WC run on HfZrC2 [R-3m] finished: density of states within about 0.2 eV of the Fermi level = 0.149 states/eV per atom
WC run on HfSTe, sheet, -1% biaxial strain in its plane finished: density of states within about 0.2 eV of the Fermi level = 0.236 states/eV per atom